Calculated properties

InLiO (P4/mmm) | PW91 | DOS near EF (about ±0.2 eV) 0.163 states/eV per atom
TiHf2NbO8 (P2), uniaxial [010] strain of -0.75% | r2SCAN | largest on-site spin moment 0.523 μB
zeta′-Au5Sn, -1.5% equibiaxial strain in (0001) | r2SCAN (remark: doubtful: the k-mesh, or the interpolation on it, may be too coarse) | relative change in the (0001) interplanar spacing 1.866 %
monoclinic NaOH, uniaxial [100] strain of -3% | HSE06@PBE | calculated Eg (direct) 4.658 eV
HfZrMo4N6 (R3) | revPBE (remark: doubtful: it includes the strain energy of another functional's geometry) | ΔEf -0.58 eV/atom
Sc3AlO6 (R3) | LDA (remark: doubtful) | directionally averaged hole effective mass (harmonic mean) 1.330 m0
In4Te2SeS (P3m1), P3m1 order with 12% unlike pairs | PET-MAD-S 1.6+D3(BJ) (machine-learned potential) | ΔEf -0.56 eV/atom
antipolar orthorhombic ZrO2 | PBEsol | calculated electronic band gap 3.54 eV; vs experiment: ZrO2 (phase not stated): band gap 5.8 eV (gate oxide)